Task: estimate the r2SCAN+rVV10 result for PrCd3P3 (P63/mmc).
Answer: heat of formation -0.6 eV/atom

Task: estimate the HSEsol result for Cd8Al8BiSb7Te8 (P1).
Answer: V/N 31 Å^3/atom